We ran SevenNet-l3i5 (machine-learned potential) on Lu4O4H3F (space group Pm) and found that its polycrystalline transverse sound velocity is 2.433 km/s and its θD from elastic constants is 354.1 K. We ran PET-MAD-S 1.6 (machine-learned potential) on monoclinic Sn2Si3C3 (space group Pm) and found that its minimum optical phonon frequency ω_min at the Γ point (imaginary modes negative) is 67.03 cm⁻¹.